## Ca4IrO6 (R-3c, #167), bismuth substituting for iridium, 1 in 4
DFT (r2SCAN) results
net μ_spin per cell: 2 μ_B
maximum local spin moment: 0.576 μ_B

## Cu2HfS3 (P21/m, no. 11), (010) face, 7.3 Å film
DFT-PBEsol results
surface energy: 0.57 J/m²

## AgSn4Se5 (I4/m, no. 87), (110) face, 6.5 Å film
hybrid DFT (HSE06) results
work function: 4.62 eV

## Sr2Au3Zn4Al (C222), Ag substituting for Au (5-fold site), 1 in 9
N12 results
remark: doubtful: it includes the strain energy of another functional's geometry
energy of substitution: 0.80 eV